DFT results

TbFeO3 (space group Pnma) was studied in r2SCAN+U with the gap of HSE06, with independent particles, where its film's extinction coefficient k at 365 nm equals 0.00 and its film's refractive index n at 365 nm equals 2.51.